* Sn2CuSeS3 (space group R-3m), neutral sulfur vacancy, 28-atom cell, chemical potentials of the pure elements: DFT (LDA) ΔE_f 1.75 eV
* Hg2Cd3Te5 (space group Cm), neutral cadmium-on-mercury antisite defect, 30-atom cell, chemical potentials of the pure elements: DFT (PBEsol) ΔE_f -0.47 eV
* Fe2ScYCGe2 (space group Cm), neutral iron-on-carbon antisite defect, 28-atom cell, chemical potentials of the pure elements: PET-OMat-S (machine-learned potential) ΔE_f 2.57 eV
* Ag3Sc3Mg2 (space group P-1), neutral magnesium-on-silver antisite defect (8-fold site), 32-atom cell, chemical potentials of the pure elements: WC (remark: doubtful: it includes the strain energy of another functional's geometry) ΔE_f 0.56 eV
* NbAlLu2O7 (space group Cm), neutral oxygen vacancy (site 3 of 5), 33-atom cell, chemical potentials of the pure elements: DFT (PBEsol) ΔE_f 6.18 eV
* AlCo5MoTa (space group Amm2), neutral cobalt vacancy (site 3 of 3), 32-atom cell, chemical potentials of the pure elements: DFT (PBEsol) ΔE_f 1.22 eV
* GaIn7P7Sb (space group Cm), neutral phosphorus self-interstitial, 32-atom cell, chemical potentials of the pure elements: DFT (r2SCAN) ΔE_f 2.53 eV
* NiAuTe4 (space group P2/m), neutral Te vacancy (4-fold site), 24-atom cell, from the pure elements: DFT (PBEsol) ΔE_f 0.96 eV
* RuNb2Si2 (space group C2/m), neutral silicon vacancy, 30-atom cell, chemical potentials of the pure elements: DFT (r2SCAN) ΔE_f 3.70 eV
* NaLuPd6O8 (space group Pm-3), neutral Pd vacancy, 32-atom cell, from the pure elements: MACE-MPA-0 (machine-learned potential) ΔE_f 1.23 eV
* ZnCd3S4 (space group R3m), neutral zinc self-interstitial, 32-atom cell, chemical potentials of the pure elements: hybrid DFT (HSE06) (remark: doubtful: it includes the strain energy of another functional's geometry) ΔE_f 3.00 eV
* SnGe2STe2 (space group P3m1), neutral S vacancy, 24-atom cell, from the pure elements: DFT (LDA) (remark: doubtful: it includes the strain energy of another functional's geometry) ΔE_f 2.94 eV
* WNb5 (space group Cmmm), neutral niobium vacancy (next to 8 Nb), 24-site supercell, μ_W at the W-rich limit: DFT (r2SCAN) ΔE_f 2.93 eV
* IrFe7 (space group I4/mmm), neutral iron vacancy (site 2 of 3), 32-site supercell, μ_Ir at the Ir-rich limit: DFT (PBEsol) ΔE_f 2.24 eV
* dicalcium plumbide (space group Pnma), neutral calcium vacancy (13-fold site), 24-site supercell, μ_Pb at the Pb-rich limit: DFT (LDA) (remark: doubtful: it includes the strain energy of another functional's geometry) ΔE_f 1.06 eV
* Al4N2PAs (space group P3m1), neutral Li interstitial, 32-atom cell, from the pure elements: PBEsol+D3(BJ)+SOC (remark: doubtful: it includes the strain energy of another functional's geometry) ΔE_f 0.08 eV
* NiPd2Fe (space group P2/m), neutral nickel-on-palladium antisite defect (next to 2 Fe, 4 Ni and 6 Pd), 32-atom cell, chemical potentials of the pure elements: SevenNet-l3i5 (machine-learned potential) ΔE_f -0.04 eV
* Al4GaIn3N8 (space group P3m1), neutral nitrogen vacancy (site 4 of 8), 48-atom cell, chemical potentials of the pure elements: r2SCAN+rVV10 ΔE_f 1.13 eV
* PtFeRuV (space group Pmmm), neutral vanadium-on-iron antisite defect, 32-atom cell, chemical potentials of the pure elements: DFT (r2SCAN) (remark: doubtful) ΔE_f -0.62 eV
* sodium lanthanum titanate (space group R3), neutral titanium-on-sodium antisite defect, 40-atom cell, chemical potentials of the pure elements: DFT (r2SCAN) ΔE_f 0.54 eV
* Ti5Ge3N (space group P63/mcm), neutral titanium vacancy (8-fold site), 36-atom cell, chemical potentials of the pure elements: DFT (PBEsol) ΔE_f 2.41 eV
* Al3IrSc4 (space group Pmmm), neutral scandium vacancy (next to 6 Al, 2 Ir and 6 Sc), 32-atom cell, chemical potentials of the pure elements: DFT (PBEsol) ΔE_f 1.86 eV
* InScY2N4 (space group Cmmm), neutral nitrogen vacancy (next to 1 In, 1 Sc and 4 Y), 32-atom cell, chemical potentials of the pure elements: PET-OMat-S+D3(BJ) (machine-learned potential) ΔE_f 2.94 eV
* CoCuSnBi (space group P3m1), neutral Bi vacancy, 36-atom cell, from the pure elements: r2SCAN+SOC (remark: doubtful: it includes the strain energy of another functional's geometry) ΔE_f 2.07 eV